compound  symmetry  system  measured  functional  WF [eV]
rock-salt titanium mononitride(001) slab  Fm-3m  slab thickness = 17.0 Å  TiN (Fm-3m): work function 4.6 eV  AM05  2.84